Compound	Space group	Case	Method	Result
LaHfNbO5	Pca21	-	DFT (r2SCAN)	net magnetic moment 0.00 μB per atom
YNiHfN3	C2/m	-	DFT (r2SCAN)	largest atomic moment 1.10 μB; magnetisation 0.29 T; size of the spin polarisation at Fermi level 41 %
Co2InAlO6	C2/m	-	r2SCAN+U	calculated band gap 2.85 eV
LTT Pr2NiO4	-	-	r2SCAN+U	density 7.17 g/cm³; energy above competing phases 10 meV/atom
ScPt2Ga4	R-3m	-	DFT (r2SCAN)	net magnetic moment 0.00 μB per atom
Fe6RhGaN2	R-3m	-	DFT (r2SCAN)	bulk modulus 179 GPa
LiPdAg4	C2/m	-	DFT (r2SCAN)	bulk modulus 96 GPa
VNiB	Pnma	(001) surface, no spin	DFT (r2SCAN)	surface energy 3.62 J/m²